Calculated properties

[LAK with a full core hole on r²SCAN geometries] amorphous InGaZnO4 of low density (5.24 g/cm³), O atom (neighbours Ga at 1.85 Å (which has 4 O), Zn at 1.94 Å (4 O), In at 2.15 Å (4 O); 2.47 Å from the defect) at an O vacancy (charge +2; the missing O was bonded to 1 In, 1 Ga and 1 Zn; nearest metals In at 2.3 Å, Zn at 2.4 Å, Ga at 2.8 Å, In at 3.1 Å and Ga at 3.4 Å), 1 eV broadening, energy scale calibrated to ZnO's measured peak (remark: not checked against measurements; a learned potential made the glass): σ_peak (O K-edge absorption, 1st of 4 peaks) = 0.89 Mb, O K-edge XAS peak cross-section (peak 2 of 4) = 0.76 Mb, absolute height of the 3rd of 4 oxygen K-edge absorption peaks = 0.81 Mb, O K-edge absorption cross section at the 4th of 4 peaks = 0.43 Mb